Calculated properties

Task: estimate the LC-ωPBE-D3(BJ)/SMD//B3LYP-D4 result for the aqueous cleavage of the Si-Cl bond of Si(OSiH3)2(OH)-Cl (a cluster model of SiO2 with leftover Cl) by acid hydrolysis with H3O⁺ (3 additional explicit water molecules, 1 M etchant, associative mechanism) (remark: this method missed its lab check; the change with temperature is unreliable; probably too high, as the hydronium must stay beside the bond).
Answer: log10(k_Eyring/s⁻¹) per bond at 80 °C with 1 mol/L etchant 0.0 and log10(k_Eyring/s⁻¹) per bond at 160 °C with 1 mol/L etchant 0.3